Computed values

1. RhBi4 (P4/nbm), (110) surface, 19.9 Å film: r2SCAN mean distance to the nearest neighbour 2.819 Å, distance between the film's outermost nuclei 18.88 Å, shortest distance between two atoms 2.743 Å
2. ordered Sn0.5Si1.5GeC (P3m1, #156): GFN1-xTB (tight binding) density of states within about 0.4 eV of the Fermi level 0.143 states/eV per atom
3. TiSTe (R-3m, #166): rVV10 formation energy -1.1 eV per atom
4. TmAg2In (Fm-3m, #225), (1 1 0) facet, 9.7-Å-thick slab: PBEsol work function 3.4 eV
5. Sr4PtAg (P4/mmm), Cd substituting for Ag, 1 in 4: LDA density of states within about 0.4 eV of the Fermi level 0.592 states/eV per atom
6. M-type LuTaO4 (C2/c), Pd substituting for Lu, 1 in 4: PBEsol substitution energy 10.3 eV
7. MgHg2Te3 (Imm2, #44), (0 1 0) facet, 6.9-Å-thick slab: r2SCAN calculated smallest direct gap 1.557 eV
8. Ge5Si (C2), neutral Si vacancy, 48-atom cell: r2SCAN calculated widest gap near the Fermi level 0.242 eV, calculated gap between filled and empty levels 0.242 eV
9. ZrTi2TaN4 (P2/m, #10), nitrogen-site oxygen (next to 2 Ta, 3 Ti and 1 Zr), 1 in every 16 substituted: r2SCAN lattice constant a 5.352 Å, lattice constant b 3.097 Å, lattice constant c 5.355 Å, mean distance from the doped site to its 6 nearest neighbours 2.336 Å, change in volume per atom 0.562 %
10. SrTaNiAs2 (F222, #22): SCAN+rVV10 density of states within about 0.4 eV of the Fermi level 0.639 states/eV per atom
11. BaPd2P (I41/amd, #141), neutral interstitial oxygen, 32-atom supercell, elemental reference states: SevenNet-0 (machine-learned potential) formation energy -1.5 eV
12. WMo2Cr (P4/mmm): PBEsol formation energy 0.1 eV per atom